First-principles data

I-42m Zr3GeO8(001) on Cmc21 Si2N2O(110)
functional: r2SCAN+rVV10 with HSE06 band edges
valence offset (film less substrate): -1.35 eV
conduction offset (film less substrate): -2.28 eV

HgCdTe2(100) [zincblende (110)] on InGaSb2(100) [zincblende (110)], coincidence cell 3
functional: r2SCAN+rVV10 with HSE06 band edges
remark: not checked against measurements
valence offset (film less substrate): -0.57 eV
conduction offset (film less substrate): -0.25 eV

P42/nmc ZrO2(001) on Cmc21 Si2N2O(110)
functional: r2SCAN+rVV10 with HSE06 band edges
valence offset (film less substrate): -1.49 eV
conduction offset (film less substrate): -2.45 eV

TlCl(100) on SmSF(001)
functional: r2SCAN+rVV10 with HSE06 band edges
remark: 4f levels left out
valence offset (film less substrate): 1.21 eV
conduction offset (film less substrate): 1.44 eV

P-4m2 CdZnTe2(112) [zincblende (110)] on I-42d AgGaTe2(110), fit 2
functional: r2SCAN+rVV10 with HSE06 band edges
remark: not checked against measurements
valence offset (film less substrate): -0.20 eV
conduction offset (film less substrate): 0.27 eV

hexagonal GaN(10-10) on B(01-12)
functional: r2SCAN+rVV10 with HSE06 band edges
valence offset (film less substrate): -1.80 eV
conduction offset (film less substrate): -0.66 eV

Ba3TiS5(001) on SnF4(001)
functional: r2SCAN+rVV10 with HSE06 band edges
valence offset (film less substrate): 5.45 eV
conduction offset (film less substrate): 2.11 eV

P-4m2 AlInAs2(001) [zincblende (100)] on I-42d CdSnP2(100), fit 3
functional: r2SCAN+rVV10 with HSE06 band edges
remark: not checked against measurements
valence offset (film less substrate): 0.17 eV
conduction offset (film less substrate): 0.37 eV

hexagonal MoS2(0001) on ZrS2(0001)
functional: r2SCAN+rVV10 with HSE06 band edges
valence offset (film less substrate): 1.04 eV
conduction offset (film less substrate): 0.81 eV

Ga2AsP(100) [zincblende (110)] on CuCl(110)
functional: r2SCAN+rVV10 with HSE06 band edges
remark: this method missed its lab check
valence offset (film less substrate): 0.59 eV
conduction offset (film less substrate): -0.02 eV

R-3m Sr2NI(0001) on I4/mmm Ba2HfS4(110)
functional: r2SCAN+rVV10 with HSE06 band edges
valence offset (film less substrate): 0.62 eV
conduction offset (film less substrate): 1.79 eV

Pb3O4(110) on WSe2(0001)
functional: r2SCAN+rVV10 with HSE06 band edges
valence offset (film less substrate): -0.37 eV
conduction offset (film less substrate): -0.05 eV

P-3m1 CaMg2As2(10-11) on I4/mmm Bi2O2Te(103)
functional: r2SCAN+rVV10 with HSE06 band edges
valence offset (film less substrate): 0.17 eV

Zn3P2(101) on YSF(0001)
functional: r2SCAN+rVV10 with HSE06 band edges
valence offset (film less substrate): 2.13 eV
conduction offset (film less substrate): -0.24 eV

cubic ZrO2(111) on hexagonal MoS2(0001)
functional: r2SCAN+rVV10 with HSE06 band edges
valence offset (film less substrate): -2.04 eV
conduction offset (film less substrate): 1.51 eV

ZrGeTe4(010) on SrTa2O6(001)
functional: r2SCAN+rVV10 with HSE06 band edges
valence offset (film less substrate): 2.78 eV
conduction offset (film less substrate): -1.39 eV

GeAsSe(001) on CsAuCl3(001)
functional: r2SCAN+rVV10 with HSE06 band edges
valence offset (film less substrate): -0.75 eV
conduction offset (film less substrate): 0.68 eV

BeSe(110) on CuCl(110)
functional: r2SCAN+rVV10 with HSE06 band edges
remark: not checked against measurements
valence offset (film less substrate): -0.25 eV
conduction offset (film less substrate): 0.72 eV

ZrGeO4(001) on GeS(001)
functional: r2SCAN+rVV10 with HSE06 band edges
valence offset (film less substrate): -3.48 eV
conduction offset (film less substrate): 0.65 eV

cubic C(111) on trigonal La2O3(0001)
functional: r2SCAN+rVV10 with HSE06 band edges
valence offset (film less substrate): 2.53 eV
conduction offset (film less substrate): 2.56 eV

Pm-3m LaAlO3(110) on C2/m Gd3BiO3(20-1)
functional: r2SCAN+rVV10 with HSE06 band edges
remark: 4f levels left out
valence offset (film less substrate): -4.84 eV
conduction offset (film less substrate): -0.60 eV

Ge2Sb2Te5(0001) on hexagonal ZnS(0001)A [4H polytype]
functional: r2SCAN+rVV10 with HSE06 band edges
valence offset (film less substrate): 2.07 eV
conduction offset (film less substrate): -1.04 eV

Pmc21 AlGaN2(100) [wurtzite (11-20)] on P4/nmm WO3(001)
functional: r2SCAN+rVV10 with HSE06 band edges
valence offset (film less substrate): 1.53 eV
conduction offset (film less substrate): 4.26 eV

GdGaO3(100) on CeO2(110)
functional: r2SCAN+rVV10 with HSE06 band edges
remark: 4f levels left out
valence offset (film less substrate): -1.20 eV
conduction offset (film less substrate): 1.15 eV